{"compound": "Ag2CdSnTeS2Se", "space_group": "Cm", "method": "LDA", "mixing energy relative to Ag2CdSnS3Se and Ag2CdSnTe3Se in the Cm structure [meV atom⁻¹]": 14.17}